initially pristine (101̄0) surface of β-Si₃N₄ in which 2.3 nitrogen atoms per nm² have each been exchanged for 3 Br, A = 1.32 nm² per surface cell | r²SCAN+rVV10 (remark: a rebuilt layer, which a real surface needn't reach) | vacuum potential energy step change from the unmodified surface, relative to the deep-slab potential: -0.02 eV
initially bare 4H-SiC(11-20), after adsorbing 7.5 HF per nm², 1.07 nm² cell | rev-vdW-DF2//r²SCAN+rVV10 (remark: r2SCAN+rVV10 missed its lab check on level shifts) | vacuum potential energy step change from the unmodified surface, relative to the deep-slab potential: 0.35 eV
tetragonal SrTiO₃(001) with a SrO top layer, initially bare, after 9.9 HF per nm² are adsorbed, A = 1.21 nm² per surface cell | rev-vdW-DF2//r²SCAN+rVV10 (remark: a rebuilt layer, which a real surface needn't reach) | vacuum potential energy step change from the unmodified surface, relative to the deep-slab potential: 2.34 eV